Simulation summary

According to r²SCAN+rVV10, an individual Sb atom on the (100) surface of Ta has a shortest distance to an Ta atom at the transition state of the lowest-barrier hop of 2.75 angstrom, an adatom height at the transition state of the easiest hop, relative to the clean surface's outermost atom of 2.35 angstrom, a Bader charge at the saddle point for the most favorable hop of -0.81 e and an absolute value of the Hirshfeld-projected spin moment on the adatom, easiest-hop TS of 0.00 μ_B.
At the hybrid DFT (HSE06) level, an O vacancy with added S near the interface of amorphous Al2O3 on amorphous InGaZn4O7 (0.2 Å into the amorphous Al2O3 from interface 1) (remark: one site in one model; a metastable level; the passivant doesn't stay bonded at the defect; includes a wider rearrangement of the stack; this method missed its lab check) shows a trap energy E$_{T}$ − E$_{V}$ for the +6/+4 transition, with respect to the a-InGaZn$_{4}$O$_{7}$ valence band of 1.72 eV.
According to DFT (r2SCAN), a $\mathrm{Fe_{i}}$ center in bromellite (BeO) (remark: the guest may have taken a host atom's site) has an iron Bader net charge at a total defect charge of +3 of 1.77 e and an iron Bader net charge at a total defect charge of +2 of 1.27 e.
According to r²SCAN+rVV10, single Nb atom on freestanding 1H-MoSe$_{2}$ monolayer with one Se vacancy in the top Se layer (adatom arriving from the upper side, at its relaxed position) (remark: this method missed its lab check) has a z (mid-plane of the sheet = 0) of 1.93 angstrom.